anisotropic Eliashberg theory in PBEsol predicts that Th2SnTe [R-3m] has a T$_c$ obtained by solving the anisotropic Eliashberg equations of 0.0 K.